Calculated properties

Crystal  Space group  System  Theory  Remark  Result
the gas-phase reaction AlMeCl2 + H2O → AlCl2(OH) + CH4  -  -  transition-state theory on PBE0-D3(BJ)  not checked against measurements; the reactants first form a complex; the barrier from the reactants' complex may be much higher  log10 of the rate per molecule in s⁻¹ under 100 Pa of the co-reactant (200 °C) 3.8; log10 of the rate per molecule in s⁻¹ under 100 Pa of the co-reactant (300 °C) 3.6; log10 of the rate per molecule in s⁻¹ under 100 Pa of the co-reactant (400 °C) 3.4
Si₄O₅N₂ on (001) silicon  -  Si atom (bonded to 3 O at 1.59 to 1.84 Å and 1 N at 1.67 Å; 2.8 Å from the defect's centre; 2.2 Å into the amorphous Si4O5N2 from the interface) at an O vacancy (charge +1; spin moment 1 μB; 4.7 Å into the amorphous Si4O5N2 from the interface) in a stack  PBEsol ΔSCF on HSE06 geometries  atoms' shifts narrowly missed their lab check; one small model of the interface; atoms move off their sites; a bond of the stack has broken; the frozen core made Si's shifts 12% too large in test molecules  initial-state part of the Si 2p shift (relative to the same atom without the defect) 0.93 eV; final-state (screening) part of the Si 2p shift (relative to the same atom without the defect) -0.18 eV
clean (001) surface of tetragonal, β-Mo₂N-structured W₂N  -  ordered monolayer of the phosphonic acid C18H39O3P (R-PO(OH)2 → RPO3H* + ½ H2, R = octadecyl), 2-molecule cell, 3.64 molecules/nm²  BEEF-vdW on rev-vdW-DF2 geometries  not checked against measurements; the uncoated surface has a lower, rebuilt form  reaction energy per molecule (from the uncoated surface and the gas, negative if favourable) -4.03 eV
an N vacancy near the interface of SiO2 on GaN(1-100)  -  3.3 Å into the GaN from interface 1, at a site bonded to 4 Ga  hybrid DFT (HSE06)  one site in one model; a metastable level; this method missed its lab check  vertical level above valence band of GaN (charge +3 to +2) 1.65 eV; relaxation energy after the vertical transition (charge +3 to +2) 1.04 eV; vertical level above valence band of GaN (charge +2 to +3) -0.27 eV; relaxation energy after the vertical transition (charge +2 to +3) 0.89 eV; mass-weighted displacement ΔQ between the charge states (+3/+2) 4.1 amu^½ Å
the gas-phase abstraction Pt(acac)2 + NH2 → Pt(CH3C(O)CHC(CH2)O)(acac) + NH3  -  acac: acetylacetonate  transition-state theory with Eckart tunneling on ωB97M-V//ωB97X-D3(BJ)  not checked against measurements  log10 of the rate constant in cm³ molecule⁻¹ s⁻¹ (100 °C, high-pressure limit) -16.1; log10 of the rate constant in cm³ molecule⁻¹ s⁻¹ (200 °C, high-pressure limit) -15.5; log10 of the rate constant in cm³ molecule⁻¹ s⁻¹ (300 °C, high-pressure limit) -15.1; log10 of the rate constant in cm³ molecule⁻¹ s⁻¹ (400 °C, high-pressure limit) -14.7
ClF3 adsorbed on bare In0.5Ga0.5As(110)  -  coverage 0.69 per nm², intact  r²SCAN+rVV10  partly dissociated, with a bond stretched by over 18%; the alloy is an ordered stand-in; at best metastable, as a reacted form is lower in r2SCAN+rVV10  net Bader charge on the adsorbate -0.92 e; vacuum level shift on adsorption 0.72 eV
the aqueous cleavage of the Ge-Ge bond of Ge(OH)2F-GeH3 (a cluster model of germanium) by HF2⁻  -  3 further explicit waters, etchant at 1 mol/L, associative path  LC-ωPBE-D3(BJ)/SMD//B3LYP-D4  this method missed its lab check; the change with temperature is unreliable; B3LYP-D4 and ωB97M-V disagree, so the saddle may be misplaced; ωB97M-V's barriers for Ge and SiGe are far above those from measured etch rates  log10 of the Eyring rate per bond in s⁻¹ (80 °C, 1 mol/L of etchant) -11.7
α-cristobalite SiO₂(101) with a surface NH₂ density of 4.9 nm⁻²  -  etch step (*O)3SiF + HF(g) → (*O)2SiF2 + *OH (HF breaking the Si-O back bond, with a neighbouring group of the surface as the proton's relay), A_cell = 1.63 nm²  HSE06-D3(BJ)//r²SCAN+rVV10 with a ωB97M-V cluster correction  r2SCAN+rVV10 missed its lab check on barriers; the surface is metastable, as it has a lower form  activation barrier (from the adsorbed state) 1.26 eV; transition-state energy (relative to the separated reactants) 0.63 eV; reverse barrier 0.93 eV
a-InGaO (In:Ga = 1:2)  -  O atom (bonded to 3 Ga; 2.79 Å from the defect) at an O vacancy holding one H (charge -1; as H on metal; the missing O was bonded to 1 In and 3 Ga; nearest metals Ga at 1.7 Å, Ga at 1.9 Å, Ga at 2.2 Å, In at 2.5 Å and Ga at 3.4 Å)  HSE06 on r²SCAN geometries  such values missed their lab check; a learned potential made the glass; it may ionize in a larger cell; metals trap two of the electrons, and in HSE06 such forms are almost never as stable as charge +1  quadrupole coupling C_Q of ¹⁷O -5.15 MHz
monoclinic ZrO2  P21/c  S on O's site, charge -1, spin 1/2, on the O site with 3 Zr at a mean 2.09 Å, about C1 symmetry, nucleus: O with 4 Zr at 2.15 to 2.28 Å, 3.82 Å from the atom with the most spin  hybrid DFT (HSE06)  -  principal ¹⁷O hyperfine value (smallest in size) 1.63 MHz; principal ¹⁷O hyperfine value (middle in size) 1.79 MHz; principal ¹⁷O hyperfine value (largest in size) -4.86 MHz; core-polarization part of the isotropic ¹⁷O hyperfine coupling 1.36 MHz
a-GaZnO (Ga:Zn = 5:1)  -  O atom (bonded to 3 Ga; 3.53 Å from the defect) at interstitial H (charge -1; as H on metal; nearest metals Ga at 1.6 Å, Ga at 1.6 Å, Ga at 2.9 Å, Ga at 3.0 Å and Ga at 3.3 Å)  DFT (r2SCAN)  such values missed their lab check; a learned potential made the glass; usually not the lowest form at this charge  quadrupole coupling C_Q of ¹⁷O 4.88 MHz; field-gradient asymmetry η 0.72
wurtzite gallium(III) nitride  -  Mn–Ge defect pair (Mn_Ga–Ge_Ga), spin magnetic moments of 3 and 4 μB in charge states +2 and +1, respectively  r²SCAN + one-dimensional multiphonon theory with HSE06 coupling  the pair isn't bound at some charges; such values missed their lab check badly, and real capture can be far faster  direct multiphonon capture cross-section at 300 K (hole capture at charge +1) 7.5e-17 cm²
amorphous In-Zn oxide (In:Zn = 2:1)  -  24 Zn atoms, defect-free, quenched sample 8  HSE06 on r²SCAN geometries  such values missed their lab check; a learned potential made the glass  mean size of the quadrupole coupling C_Q of ⁶⁷Zn (over all) 20.6 MHz; mean size of the quadrupole coupling C_Q of ⁶⁷Zn (over the 19 bonded to 4 O) 21.0 MHz; mean size of the quadrupole coupling C_Q of ⁶⁷Zn (over the 5 bonded to 5 O) 18.7 MHz
corundum (aluminium oxide)  -  substitutional Ta on the Al site (Ta_Al), net magnetization 1 μB (q = -3), 0 μB (q = -4), metastable geometry for q = -3  hybrid DFT (HSE06)  one charge is never the lowest (negative U); an unsure charge correction  mass-weighted displacement ΔQ between the charge states (-3/-4) 1.95 amu^½ Å; largest displacement of an atom between the charge states (-3/-4) 0.22 Å
zinc-blende ZnS  F-43m  Rh on Zn's site  hybrid DFT (HSE06)  -  distance from the Rh atom to its nearest neighbour, S (charge +1) 2.27 Å; displacement of the Rh atom from the lattice site (charge +1) 0.02 Å; distance from the Rh atom to its nearest neighbour, S (charge 0) 2.37 Å; displacement of the Rh atom from the lattice site (charge 0) 0.03 Å; distance from the Rh atom to its nearest neighbour, S (charge -1) 2.35 Å; displacement of the Rh atom from the lattice site (charge -1) 0.29 Å
(010) surface of β (C2/m) Ga2O3  -  bare surface, lowest-energy termination identified  r²SCAN+rVV10  not checked against measurements  surface energy 1.78 J/m²
hydroxylated monoclinic HfO₂(-111), with 2.3 terminal OH and 2.3 bridging OH per nm²  -  reaction O-TiCl3* + H2O → O-TiCl2(OH)* + HCl (co-reactant's ligand exchange; following O-H* + TiCl4 → O-TiCl3* + HCl; the grafted Ti is bonded to two O of the surface), A_cell = 1.31 nm²  r²SCAN+rVV10  the saddle covers only part of the step; so low a frequency is only rough  lower bound on the transition state's imaginary frequency 95 cm-1
GeSe with an amorphous structure  -  reaction Ge-Ge + HF → Ge-F + H-Ge of one molecule with one Ge-Ge bond, one typical site, d(Ge–Ge) = 2.5 Å, attacked Ge bound to 2 Se + 2 Ge, leaving Ge to 2 Se + 2 Ge, ∠(attacked–leaving–neighbor) = 92°, 99°, 144°  rev-vdW-DF2 on r²SCAN+rVV10 geometries  barely checked against measurements; a learned potential made the glass; probably about 0.2 eV too low, to judge by coupled cluster on molecules  transition-state energy (relative to the free gas and the empty glass) 1.48 eV; activation barrier (from the molecule's lowest state beside the bond) 1.94 eV
clean AlN(10-10) surface  -  reaction NH3(g) → NH2* + H* (dissociative adsorption; NH2 goes to the Al atom and H to the N atom) at two top atoms that face each other across a trough (bare Al and bare N), in-plane supercell area 1.23 nm²  transition-state theory on ωB97M-V//r²SCAN+rVV10  r2SCAN+rVV10 missed its lab check on barriers  log10 of the rate constant of crossing the barrier in s⁻¹ (from the adsorbed state, 1100 °C) 12.5; log10 of the rate constant of crossing the barrier in s⁻¹ (from the adsorbed state, 1350 °C) 12.6
a-InGaO (In:Ga = 3:1)  -  In atom (bonded to 4 O; to 5 O without the defect; 3.89 Å from the defect) at interstitial H (charge -1; as a hydroxyl; nearest metals In at 2.6 Å, In at 2.6 Å, In at 2.9 Å, In at 3.2 Å and In at 3.5 Å)  DFT (r2SCAN)  not checked against measurements; a learned potential made the glass; metals trap two of the electrons, and in HSE06 such forms are almost never as stable as charge +1; without the cell's charged background, about 0.2 eV higher per unit of positive charge; with the core hole its sign may differ  initial-state In 1s binding-energy shift (relative to its element's mean in the defect-free film) 0.81 eV; initial-state In 1s binding-energy shift (relative to the same atom without the defect) 0.56 eV
a-InGaO (In:Ga = 1:5)  -  O atom (of a hydroxyl; neighbours Ga at 1.87 Å (which has 5 O), In at 2.19 Å (6 O); H at 1.040 Å; 1.04 Å from the defect) at interstitial H (charge +1; as a hydroxyl; nearest metals Ga at 2.3 Å, Ga at 2.5 Å, In at 2.5 Å, Ga at 2.6 Å and Ga at 3.0 Å)  r²SCAN ΔSCF  a learned potential made the glass; without the cell's charged background, about 0.2 eV higher per unit of positive charge  core-level O 1s binding-energy shift (relative to its element's mean in the defect-free film) 0.20 eV
ZrSiO4  I41/amd  F on O's site next to Y on Zr's site, in its lowest form at each charge  HSEsol  the supercell may bias an open shell's anisotropy; not checked against measurements  lowest principal value of the elastic dipole (positive if it expands the crystal) (charge +1, Fermi level at the valence band top) 9.5 eV; middle principal value of the elastic dipole (positive if it expands the crystal) (charge +1, Fermi level at the valence band top) 13.5 eV; highest principal value of the elastic dipole (positive if it expands the crystal) (charge +1, Fermi level at the valence band top) 16.7 eV
bare rutile SnO2(110)  -  recoil ejection of O from the surface, kick 50° from the outward normal at a random open azimuth to the O atom, which has 2 O-Sn bonds to the surface and is outermost, 1.29 nm² cell at 0 K  DFT (r2SCAN)  not checked against measurements; not converged with the k-mesh  frozen-atom removal energy (to take neutral O far away with every atom frozen) 5.53 eV
freestanding monolayer h-BN  -  one impact of a neutral 15 eV Ar atom, incident along the normal, aimed at a point 0.1 Å from the highest B atom, on a line that passes 0.10 Å from B at the top and 1.38 Å from N at the top, slab at 0 K  r²SCAN molecular dynamics  not checked against measurements; one trajectory, not a mean  kinetic energy of the reflected Ar 0.87 eV; share of its energy that the reflected Ar keeps 5.8 %; exit angle of the reflected Ar (from the normal) 1 degrees; scattering angle of the reflected Ar (from its incident direction) 179 degrees
IrO2  P42/mnm  Ar migration by the interstitial mechanism, at the highest saddle for diffusion in three dimensions, Ar next to 3 Ir and 6 O, host Ir displaced off the lattice sites  DFT (r2SCAN)  rough, from a coarse k-mesh  relaxation volume 21.6 Å³
2H-MoSe2 (P63/mmc) with Cl on 1.56% of the Se sites (5.0×10²⁰ cm⁻³)  -  bulk layered crystal, periodic array of neutral dopants, at the undoped r2SCAN+rVV10 lattice, site symmetry 3m, no spin-orbit coupling  LAK on r²SCAN+rVV10 geometries  the same calculation in HSE06 missed its lab check; another form is close in energy, and other methods may prefer it; the mass is rough, as the band is strongly mixed; the sampled k-points may miss some valleys  optical effective mass of the electrons 0.747 m_e; unscreened plasma energy 0.965 eV
hafnium monocarbide  #225  Fᵢ migration, resting state: F_C + kicked-out C  r²SCAN+rVV10 on rescaled r²SCAN geometries  not checked against measurements; reaching this path from the most stable site may cost more  migration barrier for diffusion in three dimensions (without zero-point energy) 2.73 eV; migration barrier for diffusion in three dimensions (with zero-point energy from r2SCAN) 2.75 eV
hafnium zirconate  #7  Si–F defect pair (Si_Hf–F_O), polar orthorhombic phase, Hf and Zr in alternate (001) planes, charge +1, at a 3-fold site of O, C1 symmetry, local vibrational mode: the 3rd highest of 3, mostly of atoms other than the defect's Si and F  DFT (r2SCAN)  -  share of the mode's kinetic energy (on an O 1.64 Å from the defect's Si) 0.40; share of the mode's kinetic energy (on an O 1.62 Å from the defect's Si) 0.29; share of the mode's kinetic energy (on an O 1.63 Å from the defect's Si) 0.18; share of the mode's kinetic energy (on an O 1.71 Å from the defect's Si) 0.07; share of the mode's kinetic energy (on the defect's Si) 0.02
(In, F) co-doped anatase TiO₂ (1 In_Ti + 1 F_O in 16 f.u.)  -  minimum-energy configuration found, stress-free cell, Pmm2 symmetry, a ≤ b referred to the ideal anatase cell, single domain at 0 K, mechanically clamped  r²SCAN+rVV10 with PBEsol's Born charges and ε∞  this method missed its lab check; functionals disagree over twofold along one direction; the cell is polar, so this may be a frozen ferroelectric's response  mean static permittivity 57.8; static permittivity along a 50.3; static permittivity along b 97.7; static permittivity along c 25.6
interstitial H near the SiO₂/Si(001) interface  -  1.2 Å into the Si from interface 1, bonded to 2 Si at charge +1, bonded to 1 Si at charge -1  hybrid DFT (HSE06)  one site in one model; this method missed its lab check; includes rebonding  mass-weighted displacement ΔQ between the charge states (+1/-1) 5.3 amu^½ Å
hexagonal lanthanum(III) oxide  -  Sr–Si defect pair (Sr_La–Si_La), ground-state configuration in each charge state  hybrid DFT (HSE06)  its two charges lie on unlike sites or axes; not checked against measurements  transition level above the valence band top at a hydrostatic volume change of -1.5% (0/-2) 4.887 eV; transition level above the valence band top at a hydrostatic volume change of +1.5% (0/-2) 4.771 eV; transition level above the valence band top at -2% biaxial strain in the (001) plane (0/-2) 5.133 eV; transition level above the valence band top at +2% biaxial strain in the (001) plane (0/-2) 4.454 eV; transition level above the valence band top at -1% strain under uniaxial stress along [100] in the most favourable orientation (0/-2) 4.821 eV; transition level above the valence band top at +1% strain under uniaxial stress along [100] in the most favourable orientation (0/-2) 4.786 eV
diamond cubic elemental silicon  #227  Sn–S defect pair (Sn_Si–S_Si), ground-state configuration in each charge state  DD-r²SCAN  -  lowest principal value of the elastic dipole (positive if it expands the crystal) (charge +2, Fermi level at the valence band top) 6.8 eV; middle principal value of the elastic dipole (positive if it expands the crystal) (charge +2, Fermi level at the valence band top) 7.1 eV; highest principal value of the elastic dipole (positive if it expands the crystal) (charge +2, Fermi level at the valence band top) 7.1 eV